DFT-r2SCAN gives Sn2Nb [I4/mcm] a phonon-limited in-plane resistivity ρ_ab at room temperature of 45.20 uOhm cm, an e-ph resistivity at room temperature (I ∥ c) of 31.76 uOhm cm, a total EPC strength λ of 0.991 and an electron mean free path at room temperature of 4.275 nm.

DFT-PBEsol predicts that LaLuP2 [P4/mmm] (remark: doubtful) has a phonon-limited in-plane resistivity ρ_ab at room temperature of 74.85 uOhm cm, an e-ph resistivity at room temperature (I ∥ c) of 44.72 uOhm cm, a total EPC strength λ of 0.128 and an electron mean free path at room temperature of 16.42 nm.

DFT-PBEsol predicts that LaC [I4/mmm] has a phonon-limited in-plane resistivity ρ_ab at room temperature of 49.92 uOhm cm, an e-ph resistivity at room temperature (I ∥ c) of 6.358 uOhm cm, a total EPC strength λ of 0.343 and an electron mean free path at room temperature of 8.269 nm.

When Cu3Au (Pm-3m) is measured, the resistivity is 4 μΩ cm (atomically ordered). When Cu3Au (Pm-3m) is measured, the resistivity is 2.9 μΩ cm (298 K, ordered, phonon part only). When Cu3Au (ordered, Pm-3m) is measured, the electron–phonon coupling constant is 0.13 (4.2 K, ordered (annealed) alloy, point-contact lambda derived from spectra, point-contact spectroscopy). DFT-PBEsol predicts that Cu3Au [P6_3/mmc] has a phonon-limited in-plane resistivity ρ_ab at room temperature of 4.325 uOhm cm, an e-ph resistivity at room temperature (I ∥ c) of 2.640 uOhm cm, a total EPC strength λ of 0.178 and an electron mean free path at room temperature of 26.18 nm.

DFT-r2SCAN gives ZnRh3 [P4/mmm] (lattice parameters set to Cu3Zn values) a phonon-limited in-plane resistivity ρ_ab at room temperature of 6.843 uOhm cm, an e-ph resistivity at room temperature (I ∥ c) of 10.76 uOhm cm, a total EPC strength λ of 0.297 and an electron mean free path at room temperature of 9.526 nm.

DFT-r2SCAN predicts that ZnPdPtHf [I-4m2] has a phonon-limited in-plane resistivity ρ_ab at room temperature of 29.33 uOhm cm, an e-ph resistivity at room temperature (I ∥ c) of 160.7 uOhm cm, a total EPC strength λ of 0.172 and an electron mean free path at room temperature of 13.08 nm.

DFT-r2SCAN gives Pt2Y2La2O [I4/mmm] a phonon-limited in-plane resistivity ρ_ab at room temperature of 40.03 uOhm cm, an e-ph resistivity at room temperature (I ∥ c) of 67.74 uOhm cm, a total EPC strength λ of 0.459 and an electron mean free path at room temperature of 4.546 nm.

DFT-PBEsol predicts that Hf2Te [I4/mmm] has a phonon-limited in-plane resistivity ρ_ab at room temperature of 32.95 uOhm cm, an e-ph resistivity at room temperature (I ∥ c) of 27.82 uOhm cm, a total EPC strength λ of 0.606 and an electron mean free path at room temperature of 3.995 nm.

DFT-PBEsol gives Hf2CS MAX phase [P63/mmc] a phonon-limited in-plane resistivity ρ_ab at room temperature of 10.25 uOhm cm, an e-ph resistivity at room temperature (I ∥ c) of 17.85 uOhm cm, a total EPC strength λ of 0.136 and an electron mean free path at room temperature of 25.12 nm.

DFT-PBEsol gives ThSi2-type barium digermanide a phonon-limited in-plane resistivity ρ_ab at room temperature of 97.15 uOhm cm, an e-ph resistivity at room temperature (I ∥ c) of 169.5 uOhm cm, a total EPC strength λ of 0.900 and an electron mean free path at room temperature of 2.948 nm.

DFT-r2SCAN predicts that Nb4ZnGeC2 [P-6m2] (on the lattice of Nb4AlGeC2) has a phonon-limited in-plane resistivity ρ_ab at room temperature of 66.50 uOhm cm, an e-ph resistivity at room temperature (I ∥ c) of 127.9 uOhm cm, a total EPC strength λ of 0.827 and an electron mean free path at room temperature of 2.962 nm.

DFT-r2SCAN predicts that AlMgY [P-62m] has a phonon-limited in-plane resistivity ρ_ab at room temperature of 66.78 uOhm cm, an e-ph resistivity at room temperature (I ∥ c) of 70.30 uOhm cm, a total EPC strength λ of 0.547 and an electron mean free path at room temperature of 3.793 nm.

DFT-r2SCAN gives VMo4ZrN6 [R3] a phonon-limited in-plane resistivity ρ_ab at room temperature of 38.33 uOhm cm, an e-ph resistivity at room temperature (I ∥ c) of 365.2 uOhm cm, a total EPC strength λ of 0.731 and an electron mean free path at room temperature of 2.500 nm.

DFT-r2SCAN gives CuPtBa2 [R3m] a phonon-limited in-plane resistivity ρ_ab at room temperature of 33.45 uOhm cm, an e-ph resistivity at room temperature (I ∥ c) of 39.37 uOhm cm, a total EPC strength λ of 0.351 and an electron mean free path at room temperature of 6.243 nm.

DFT-PBEsol gives PdRh [P-6m2] a phonon-limited in-plane resistivity ρ_ab at room temperature of 19.22 uOhm cm, an e-ph resistivity at room temperature (I ∥ c) of 16.53 uOhm cm, a total EPC strength λ of 0.585 and an electron mean free path at room temperature of 3.080 nm.

DFT-PBEsol predicts that CdNi6Ta [P4/mmm] (lattice parameters set to TaNi6In values) has a phonon-limited in-plane resistivity ρ_ab at room temperature of 14.37 uOhm cm, an e-ph resistivity at room temperature (I ∥ c) of 34.50 uOhm cm, a total EPC strength λ of 0.124 and an electron mean free path at room temperature of 11.59 nm.